DFT results

With r2SCAN meta-GGA, we obtain for Li2Pd3Cu3 [Pmmm] a shear modulus of 41 GPa and a Young's modulus (Y) of 110 GPa.

Calculations on Cu₂HgSnSeS₃ [Cm, no. 8] with r2SCAN meta-GGA yield a shear modulus of 24 GPa and a Young's modulus (Y) of 64 GPa.

Calculations on TaSi [Immm, no. 71] with r2SCAN meta-GGA yield a shear modulus of 113 GPa and a Young's modulus (Y) of 283 GPa.

With r2SCAN meta-GGA, we obtain for ZrNiSi₂ [Pbam, no. 55] a shear modulus of 89 GPa and a Young's modulus (Y) of 227 GPa.

With r2SCAN meta-GGA, we obtain for MnTi₇O₈(SO₄)₈ [P1, no. 1] a shear modulus of 47 GPa and a Young's modulus (Y) of 110 GPa.

Calculations on ZrNb₂N [P4/nmm, no. 129] with r2SCAN meta-GGA yield a shear modulus of 68 GPa and a Young's modulus (Y) of 182 GPa.

With r2SCAN+rVV10, we obtain for pyrochlore cadmium pyrotantalate a shear modulus of 95 GPa and a Young's modulus (Y) of 241 GPa.

Calculations on GdHCl₂ [P6₃/mmc, no. 194] with r2SCAN+rVV10 yield a shear modulus of 20 GPa and a Young's modulus (Y) of 49 GPa.